Formula  Case  Theory  Remark  Shortest Cl–Cu distance between the molecule and the surface (Cl in the molecule, Cu in the surface) [Å]  d_min(Hf_molecule–S_inhibitor) [Å]  Vertical position of the precursor's Hf atom relative to the topmost non-hydrogen atom of the unperturbed layer, positive above [Å]  net Bader charge on the adsorbed molecule [e]
bare Cu(111) slab  HfCl4 adsorbed on a full inhibitor layer of diethyl disulfide (bound by Et2S2 → 2 C2H5S*; 2.7 per nm²), less one molecule per cell,, 1.48 nm² cell  r2SCAN+rVV10  the inhibitors move aside, over an unknown barrier; the reference layer relaxed to a lower form  2.49  2.71  0.2  -0.15